amorphous SiO₂ with a methylated surface, used as a model of SiOCH, having 2.8 Si-CH₃ and 1.4 OH per square nanometer, reaction OH* + EtSH → SEt* + H2O (EtSH = ethanethiol), 1.45 nm² supercell, gas pressure 10 Pa; transition-state theory on ωB97M-V//r2SCAN+rVV10 (remark: r2SCAN+rVV10 missed its lab check on sticking probabilities; one patch of a glass that a learned potential made; the slab may have a lower form; with estimated vibrations); log10 of the net rate per site in s⁻¹ at 150 °C, for this reaction in the absence of competing ones -14.6; log10 of the net rate per site in s⁻¹ at 250 °C, for this reaction in the absence of competing ones -11.9; log10 of the net rate per site in s⁻¹ at 350 °C, for this reaction in the absence of competing ones -10.0; log10 of the net rate per site in s⁻¹ at 450 °C, for this reaction in the absence of competing ones -8.7